Computed values

| Formula | Space group | Method | Unscreened plasma energy of free electrons [eV] | Least unscreened plasma energy over polarisations [eV] | Lowest plasmon [eV] | Sunlight absorbed by an opaque piece [%] | Daylight through a 10 nm film [%] | Width of hyperbolic range [eV] |
|---|---|---|---|---|---|---|---|---|
| YPdSn | Pnma | r²SCAN | 3.83 | 3.53 | 13.54 | 50 | 36 | 0.00 |